Calculated properties

At the transition-state theory on r2SCAN+rVV10 (no better than guessing on published processes) level, the initial uptake of HfCl4 after the inhibitor (dimethylamino)trimethylsilane (100 Pa; a full layer wherever it stays) on clean platinum (111) versus OH-terminated amorphous SiO2 (4.1 OH/nm²) (precursor partial pressure 10 Pa) (remark: this method missed its lab check on sticking probabilities; first steps on ideal surfaces, not a film's selectivity; one patch of a glass that a learned potential made; the limits are for a further step that takes 1 s or no time; the slab has a lower form; this approach missed its lab check on selectivity; uptake on Pt(111) is rough; uptake on SiO2 may be too high) shows a lower limit of the common logarithm of the Pt(111)-to-SiO2 uptake-rate ratio at 250 °C of 7.2 and an upper limit of log10 of the uptake rate on Pt(111) over that on SiO2 at 250 °C of 8.6.